1. the gas-phase reaction AlCl2(NMe2) → AlCl(NMe2) + Cl: PBE0-D3(BJ) (remark: not checked against measurements) bond dissociation enthalpy at 298 K 482.5 kJ/mol, reaction entropy at 298 K and 1 bar 141 J/(mol K)